Simulation summary

When a Zn atom (bonded to 4 O at 1.89 to 2.08 Å) in amorphous gallium zinc oxide with an atomic Ga:Zn ratio of 1:5 (pristine, quenched model 6) is calculated with r²SCAN (remark: such values missed their lab check; a learned potential made the glass), the quadrupole coupling C_Q of ⁶⁷Zn is -26.5 MHz and the field-gradient asymmetry η is 0.40.

We ran r²SCAN on a Zn atom (bonded to 4 O at 1.95 to 2.01 Å) in amorphous indium zinc oxide with an atomic In:Zn ratio of 1:2 (pristine, quenched model 5) (remark: such values missed their lab check; a learned potential made the glass) and found that its quadrupole coupling C_Q of ⁶⁷Zn is 7.1 MHz and its field-gradient asymmetry η is 0.47.

When a Zn atom (bonded to 3 O; to 4 O without the defect; 1.81 Å from the defect) at an O vacancy (charge 0; the missing O was bonded to 1 Ga and 2 Zn; nearest metals Ga at 1.4 Å, Zn at 1.5 Å, Zn at 1.8 Å, Ga at 3.3 Å and Ga at 3.4 Å) in amorphous Ga-Zn oxide (Ga:Zn = 1:1) is calculated with r²SCAN (remark: such values missed their lab check; a learned potential made the glass; the sign means little, as η is near 1), the quadrupole coupling C_Q of ⁶⁷Zn is -24.6 MHz and the field-gradient asymmetry η is 0.91.

We ran HSE06 on r²SCAN geometries on a Zn atom (bonded to 4 O at 1.94 to 2.10 Å) in amorphous Ga-Zn oxide (Ga:Zn = 2:1) (defect-free, quenched sample 6) (remark: such values missed their lab check; a learned potential made the glass) and found that its quadrupole coupling C_Q of ⁶⁷Zn is 21.2 MHz.

We ran LAK on r²SCAN geometries on a Zn atom (bonded to 4 O; 2.97 Å from the defect) at an O vacancy with one H 2.2 Å away (charge -1; as H on metal; the missing O was bonded to 1 Ga and 2 Zn; the metals nearest to the vacant site are Zn at 1.6 Å, Ga at 1.7 Å, Zn at 1.7 Å, Zn at 2.7 Å and Zn at 3.3 Å) in amorphous form of InGaZnO$_4$ (remark: such values missed their lab check; a learned potential made the glass; it may ionize in a larger cell; metals trap two of the electrons, and in HSE06 such forms are almost never as stable as charge +1) and found that its quadrupole coupling C_Q of ⁶⁷Zn is 22.5 MHz.

When a Zn atom (bonded to 5 O; 3.10 Å from the defect) at an O vacancy holding one H (charge -1; as H on metal; the missing O was bonded to 1 In and 3 Zn; nearest metals Zn at 1.9 Å, Zn at 2.0 Å, Zn at 2.1 Å, In at 2.2 Å and Zn at 3.1 Å) in amorphous indium zinc oxide with an atomic In:Zn ratio of 1:3 is calculated with r²SCAN (remark: such values missed their lab check; a learned potential made the glass; it may ionize in a larger cell; metals trap two of the electrons, and in HSE06 such forms are almost never as stable as charge +1), the quadrupole coupling C_Q of ⁶⁷Zn is -28.6 MHz and the field-gradient asymmetry η is 0.76.

We ran HSE06 on r²SCAN geometries on a Zn atom (bonded to 4 O at 1.89 to 2.14 Å) in amorphous 1:1:4 indium-gallium-zinc oxide (pristine, quenched model 5) (remark: such values missed their lab check; a learned potential made the glass) and found that its quadrupole coupling C_Q of ⁶⁷Zn is -30.3 MHz.